First-principles data

With PBEsol, we obtain for AgIBr2 (space group C2/m) a V/N of 29.9 Å3/atom.
With HISS, we obtain for Al6C3N2 (space group R-3m) a calculated largest spacing between adjacent energy levels near the Fermi level of 0.809 eV and a calculated E$_{gap}$ (HOMO-LUMO) of 0.809 eV.
With PBEsol, we obtain for a slab cut parallel to the (100) plane of intermetallic Ti$_{3}$PdAl$_{2}$ (film thickness ca. 10 Å, Miller indices {110} in the underlying tetragonal lattice, Ga substitution at the outermost Al positions) an average DOS within approximately ±0.2 eV of the Fermi level of 1.004 states/eV per atom, a spin polarization near the Fermi level of -3.44 % and a maximum local spin moment of 0.708 μ_B.
With HSE06, we obtain for a two-dimensional crystal of Ga$_{3}$In$_{3}$STe$_{5}$ a calculated largest spacing between adjacent energy levels near the Fermi level of 1.908 eV and a calculated E$_{gap}$ (HOMO-LUMO) of 1.908 eV.